DFT results

low-density amorphous InGaZnO4 (5.24 g/cm³), O atom (neighbours Zn at 1.90 Å (which has 4 O), Ga at 1.92 Å (4 O), Zn at 2.02 Å (4 O), Zn at 2.04 Å (4 O)), defect-free, quenched sample 7, 1 eV broadening, energy scale calibrated to ZnO's measured peak / LAK with a full core hole on r²SCAN geometries (remark: not checked against measurements; a learned potential made the glass) / peak cross-section of the O K-edge absorption (the only peak) 1.13 Mb
In-Zn-O in the amorphous phase (In:Zn at. ratio 5:1), O atom (neighbours In at 2.11 Å (which has 4 O), In at 2.15 Å (6 O), In at 2.18 Å (5 O), In at 2.38 Å (6 O)), defect-free, quenched sample 1, 1 eV broadening, energy scale calibrated to ZnO's measured peak / r²SCAN with a full core hole (remark: not checked against measurements; a learned potential made the glass) / peak cross-section of the O K-edge absorption (1st of 2 peaks) 1.15 Mb / peak cross-section of the O K-edge absorption (2nd of 2 peaks) 0.86 Mb